DFT results

With r²SCAN, we obtain for the W2N (fcc metal with ordered N in half of its octahedral holes)(001) / bcc Mo(110) junction (stack order bottom → top, 3:8 coincidence-lattice match, strained by at most 2%, twist angle 8° between consecutive crystals' close-packed rows) (remark: an idealized interface; a lower structure may exist) an area-normalized net Bader charge of the bottom W2N slab of -1.1 e/nm² and a net charge per unit area of the top Mo from Bader analysis of 1.1 e/nm².